Calculated properties

r2SCAN+U run on monoclinic Ni₂Te₃O₈ (space group #15) (remark: without scattering by spins) finished: κ_ph,a (300 K, r2SCAN+U BTE) = 3.57 W m⁻¹ K⁻¹, κ_lat,b (300 K, BTE, r²SCAN+U) = 3.43 W m⁻¹ K⁻¹, κ_ph ∥ c (300 K, BTE, r2SCAN with Hubbard U) = 4.14 W m⁻¹ K⁻¹, phonon thermal conductivity κ_ph in the direction where it is highest, from the Boltzmann equation with r2SCAN+U at 300 K = 4.27 W m⁻¹ K⁻¹, directionally averaged isotopically pure lattice thermal conductivity κ_lat at 300 K from the Boltzmann transport equation with r²SCAN+U = 3.70 W m⁻¹ K⁻¹
HSE06 run on monoclinic Ag₂GaAlSe₂S₂ (space group #5) finished: heat of formation = -0.72 eV atom⁻¹
r2SCAN+U+rVV10, with HSE06's ε∞ run on triclinic FeVMoO₇ (space group #2) finished: highest optical phonon frequency for q → 0 including the nonanalytic term = 1046 cm^-1, maximum principal refractive index n_max = 2.09
r2SCAN run on rhombohedral Ta₄C₃ (space group #160) finished: magnetic moment per atom = 0.00 Bohr magnetons per atom